CsNaRuF6 [P312] by r²SCAN => volume 20 Å³ per atom
Cu₆AuZn intermetallic [No. 187] by r²SCAN => volume 13 Å³ per atom